1. clean Ru(0001), reaction [C2H3O2]* + HfCl4 → Cl* + [C2H3O2]HfCl3* at a full inhibitor layer of acetic acid (bound by AcOH → C2H3O2* + ½ H2; 7.6 per nm²), 1.57 nm² cell: r²SCAN+rVV10 Bader charge of the reacting Ru atom at the transition state 0.08 e, Bader charge of the reacting O atom at the transition state -1.24 e, Bader charge of the reacting Hf atom at the transition state 2.48 e, Bader charge of the reacting Cl atom at the transition state -0.58 e